According to PBE, the (110) surface of PdFe3 (Fm-3m) (8.3 Å film) (remark: doubtful: it includes the strain energy of another functional's geometry) has an E_surf of 2.01 J/m2.